We ran r2SCAN+D3(BJ) on Mo₃ZrS₄Se₂Te₂ in P1, triclinic and found that its V/N is 21.0 Å³/atom.

We ran optB88-vdW on Hg₂GeTe₄ in I4̄, tetragonal (remark: without LO-TO splitting) and found that its top zone-centre optical mode is 227 cm^-1.